Task: estimate the RPBE//rev-vdW-DF2 result for SiH3CH3/HfSi(210) (Si termination, lattice parameters b < c < a) (remark: the same calculation in rev-vdW-DF2 missed its lab check).
Answer: adsorption energy (negative if bound) -0.49 eV and formation energy (against CH4(g), SiH4(g) and H2(g)) -0.16 eV

Q: What does B3LYP-D4/C-PCM with no outer waters give for aqueous [HfF2(OH)3(H2O)]⁻ (octahedral, singlet)?
A: The shortest bond length from Hf to F is 2.031 Å, the longest bond length from Hf to F is 2.039 Å, the shortest bond length from Hf to hydroxide is 2.029 Å, the longest bond length from Hf to hydroxide is 2.066 Å and the bond length from Hf to water is 2.399 Å.

Q: What does HSE06+D3(BJ) give for a Mo vacancy near the interface of h-BN on monolayer MoS2 (3.1 Å into the monolayer MoS2 from interface 2, at a site bonded to 6 S, Fermi level at the VBM of monolayer MoS2, against bcc Mo) (remark: one site in one model; not converged with the cell's size; a hybrid's energy for a metal is a doubtful reference; not checked against measurements)?
A: The formation energy (charge -2) is 10.53 eV.

Task: estimate the r²SCAN+rVV10//rev-vdW-DF2 result for the dissociation of adsorbed HfNCl3 into adsorbed HfNCl2 and Cl on the Hf/N-terminated HfN(100) surface (remark: the same calculation in rev-vdW-DF2 missed its lab check; the program warned about an electronic state).
Answer: activation barrier from the adsorbed reactant 0.69 eV

Task: estimate the r2SCAN result for an In atom (bonded to 6 O; to 5 O without the defect; 2.72 Å from the defect) at interstitial H (charge -1; as a hydroxyl; nearest metals Zn at 2.4 Å, Ga at 2.6 Å, In at 2.6 Å, In at 2.7 Å and Ga at 2.9 Å) in amorphous InGaZnO4 of low density (5.24 g/cm³) (remark: such values missed their lab check, which had only other elements; a learned potential made the glass; metals trap two of the electrons, and in HSE06 such forms are almost never as stable as charge +1).
Answer: quadrupole coupling C_Q of ¹¹⁵In 178 MHz and field-gradient asymmetry η 0.14

Task: estimate the r²SCAN with a full core hole result for an O atom (neighbours Zn at 1.93 Å (which has 4 O), Zn at 1.94 Å (4 O), Zn at 1.94 Å (4 O), In at 2.16 Å (6 O)) in a-InGaZnO (In:Ga:Zn = 1:1:4) (undefected host, quenched structure no. 2, broadening width 1 eV, energies corrected to reproduce the experimental peak in ZnO) (remark: not checked against measurements; a learned potential made the glass).
Answer: peak cross-section of the O K-edge absorption (1st of 4 peaks) 0.84 Mb, peak cross-section of the O K-edge absorption (2nd of 4 peaks) 0.84 Mb, peak cross-section of the O K-edge absorption (3rd of 4 peaks) 0.84 Mb and peak cross-section of the O K-edge absorption (4th of 4 peaks) 0.58 Mb

Task: estimate the transition-state theory on optB88-vdW//r²SCAN+rVV10 result for the reaction MoCl5 → MoCl4* + Cl* at a full inhibitor layer of 1-hexyne (bound by BuCCH → C6H9* + ½ H2; 5.4 per nm²) on pristine W(110) (in-plane cell area 1.48 nm², pressure of the gas 10 Pa) (remark: not checked against measurements; an unconfirmed saddle; the top may be a constrained point on the way into the layer; with estimated vibrations).
Answer: log10 of the reverse rate constant in s⁻¹ (400 °C) 7.8

Task: estimate the r²SCAN-D4//ωB97X-D3(BJ) result for the gas-phase reaction Hf(CH3O)(MeCp)2(CH3) + cyclo[NHSiH2NHSiH2] → Hf(cyclo[NSiH2NHSiH2])(MeCp)2(CH3) + CH3OH (second reactant: a molecular model of a silazane ring of two Si; surface modeled: silicon nitride) (remark: not checked against measurements; a structure keeps a stray imaginary mode; part of the path wasn't followed, so the barrier may be higher).
Answer: activation enthalpy at 298 K (from separated reactants, singlet path) 41.7 kJ/mol